Simulation summary

CsBeBrCl2 [Cc], +2.4% [100] uniaxial strain, lateral dimensions fixed; hybrid DFT (HSE06); calculated minimum direct band gap 6.395 eV
Pb2SnI6 [R-3m]; rev-vdW-DF2; volume per atom 41.8 Å³/atom
HfTi4S4Se6 [P3m1], -1.2% uniaxial strain along [1-100]; optB88-vdW; mean density of states in a window of roughly ±0.4 eV centred on EF 0.340 states/eV per atom
ScNiPdIn [F-43m]; MACE-MPA-0 (machine-learned potential); single-crystal elastic constant C44 60.62 GPa; Poisson's ratio from the Hill-averaged bulk and shear moduli 0.348; longitudinal sound velocity vl (polycrystalline) 4.396 km s⁻¹; polycrystalline shear wave velocity 2.121 km s⁻¹; Debye characteristic temperature from elastic data 277.1 K
Ga2AlInAs3Sb [Cm], (100) biaxial strain, ε = -1%; vdW-DF2; strain energy 1.932 meV atom⁻¹; half-trace of the in-plane stress tensor (compression negative) -1.036 GPa
VRuPtPd [Pmmm]; DFT (PBEsol); lowest q = 0 optical phonon frequency ν_opt (minus sign if imaginary) 34.35 1/cm
AgAlO2 [Pna21], +1.5% uniaxial strain along [001]; DFT (r2SCAN); maximum first-shell bond length around oxygen 1.764 angstrom; ⟨ε⊥⟩ -0.585 %
In5GaNP4As [R3]; hybrid DFT (HSE06); electron band mass 0.07 mₑ
Zr2MoC2N [P-3m1]; LDA (VWN); mean density of states in a window of roughly ±0.2 eV centred on EF 0.349 states/eV per atom
Ba3Bi2 [R-3]; mBEEF (remark: doubtful: the gap is so narrow that the bands may be inverted); electron band mass 0.15 mₑ
B4AlSb3As2 [Imm2]; DFT (PBEsol); volume per atom 17.6 Å³/atom
Ni6Cu2C [Fm-3m]; MS-PBEl; volume per atom 10.3 Å³/atom